Simulation summary

gallium zinc oxide (amorphous, 2 Ga per 1 Zn), Ga atom (bonded to 5 O; to 4 O without the defect; 3.68 Å from the defect) at interstitial H (charge -1; as H on metal; nearest metals Ga at 1.6 Å, Ga at 2.0 Å, Ga at 2.5 Å, Ga at 3.1 Å and Zn at 3.4 Å) by LAK on r²SCAN geometries (remark: such values missed their lab check; a learned potential made the glass; usually not the lowest form at this charge) => quadrupole coupling C_Q of ⁷¹Ga 14.5 MHz
indium gallium oxide (amorphous, 1 In per 2 Ga), Ga atom (neighbours O at 1.85, 1.90, 2.04, 2.30 and 2.32 Å; H at 1.62 Å; nearest metal In at 2.96 Å; 1.62 Å from the defect) at interstitial H (charge -1; as H on metal; nearest metals Ga at 1.6 Å, In at 2.1 Å, Ga at 2.8 Å, Ga at 2.8 Å and Ga at 2.8 Å) by LAK on r²SCAN geometries (remark: such values missed their lab check; a learned potential made the glass; usually not the lowest form at this charge) => quadrupole coupling C_Q of ⁷¹Ga -32.5 MHz, field-gradient asymmetry η 0.66